Computed values

Q: What does DFT (PBEsol) give for ordered Hf2.5Zr0.5Co2 (P4/mmm)?
A: The unit-cell parameter a is 3.139 Å and the lattice constant c is 16.63 Å.

Task: estimate the r²SCAN+SOC result for a neutral Sr vacancy (next to 2 Ga and 5 Pt) in Sr4Pt3Ga (Pmm2) (32-atom cell).
Answer: density of states N(E) averaged over approximately E_F ± 0.4 eV 0.429 states/eV per atom

Q: What does MACE-MPA-0 (machine-learned potential) give for a neutral Cu-on-Al antisite defect (14-fold site) in IrCuAl2 (Cmme) (32 atoms per supercell, pure elements as reference)?
A: The formation energy is 1.6 eV.

Q: What does HSE06 hybrid DFT give for a (10-10)-oriented film of Ba2YS3 (about 14 Å thick, orientation given in the ordered crystal's axes, with calcium in place of the outermost barium)?
A: The electron work function is 3.4 eV.

Q: What does DFT (PBEsol) give for ordered Ba0.25Ca0.75Se (110) (P4/mmm) (film thickness 6.1 Å)?
A: The ionisation energy is 4.3 eV.

Task: estimate the DFT (PBEsol) result for the (100) surface of SrGaAlSe4 (P4/nbm) (3.8 Å film).
Answer: calculated minimum vertical band gap 2.454 eV

Q: What does HSE06 hybrid DFT give for As on the Si site in CeMo2CSi2 (P4/mmm) (on 1 of 8 sublattice sites)?
A: The density of states N(E) averaged over approximately E_F ± 0.4 eV is 0.601 states/eV per atom.

Q: What does r²SCAN-L give for a neutral Se-on-Sb antisite defect in Sn2Sb2Se5 (P-3m1) (36-atom supercell)?
A: The calculated largest energy gap near the Fermi level is 0.358 eV and the calculated E_gap (HOMO-LUMO) is 0.000 eV.

Q: What does HSEsol give for Au4Cu2ZrPbTe8 (Amm2)?
A: The volume is 30 Å³/atom.

Q: What does optB88-vdW give for a neutral Pd-on-Bi antisite defect in CaPd3Bi (Imma) (30-atom supercell)?
A: The density of states N(E) averaged over approximately E_F ± 0.4 eV is 0.532 states/eV per atom.

Task: estimate the MACE-MPA-0+D3(BJ) (machine-learned potential) result for Zr2SiGeO8 (I-4m2).
Answer: G_H 87.40 GPa, Young's modulus (Voigt–Reuss–Hill average) 229.7 GPa, ΔE_mix vs. I41/amd ZrSiO4 and I41/amd ZrGeO4 5.270 meV per atom, Hill-averaged Poisson ratio 0.314, v_L (polycrystal) 8.113 km/s and transverse sound velocity v_t of the polycrystalline aggregate 4.226 km/s

Task: estimate the DFT (PBEsol) result for a neutral Bi-on-Li antisite defect in LiRuBi2O6 (P2_1/c) (40-atom supercell) (remark: not the ground state; doubtful: the moment doesn't fit the electron count, so bands are partly filled on this k-mesh).
Answer: density of states N(E) averaged over approximately E_F ± 0.4 eV 0.360 states/eV per atom, spin polarization near E_F -30.71 %, total spin magnetic moment of the cell 9.235 Bohr magnetons and maximum local spin moment 1.247 Bohr magnetons

Task: estimate the r2SCAN meta-GGA result for the (001) surface of La2NiAu2 (C2/m) (10.5 Å film).
Answer: mean nearest-neighbor separation 2.730 Å, distance between the top and bottom atomic planes of the slab 8.200 Å and minimum interatomic distance 2.563 Å

Task: estimate the rev-vdW-DF2 result for a sheet of AsO2 (Pnma) (1 layer).
Answer: formation energy -1.1 eV/atom

Q: What does OFR2 give for Ta3MnIr4 (Cmmm)?
A: The calculated bandgap energy is 0.0 eV.

Q: What does DFT (PBEsol) give for Ba4La4SbAs3 (Amm2) (remark: doubtful: it relaxed to a cell whose proportions differ from the given one's by over 8%)?
A: The formation energy is -0.9 eV/atom.